According to r2SCAN, K2NaAgCl4 (space group Imma) has a band gap Eg neglecting spin-orbit coupling (r2SCAN) of 3.64 eV.
According to r2SCAN, K2BaTa2O7 (space group I4/mmm) has a band gap Eg neglecting spin-orbit coupling (r2SCAN) of 2.58 eV.
According to r2SCAN, BaTe2 (space group C2/c) has a band gap Eg neglecting spin-orbit coupling (r2SCAN) of 0.56 eV.
At the r2SCAN level, CsMo3I3Cl4 (space group P-31c) shows a band gap Eg neglecting spin-orbit coupling (r2SCAN) of 2.76 eV.
According to r2SCAN, BaCu2Te2 (space group Fddd) has a band gap Eg neglecting spin-orbit coupling (r2SCAN) of 0.99 eV.
At the r2SCAN level, AgSn2TeS3 (space group R-3m) shows a band gap Eg neglecting spin-orbit coupling (r2SCAN) of 0.13 eV.
At the r2SCAN level, Ba2Sr2As2O (space group I4/mmm) shows a band gap Eg neglecting spin-orbit coupling (r2SCAN) of 0.91 eV.
According to r2SCAN, LaAgTe2 (space group P2/m) has a band gap Eg neglecting spin-orbit coupling (r2SCAN) of 1.25 eV.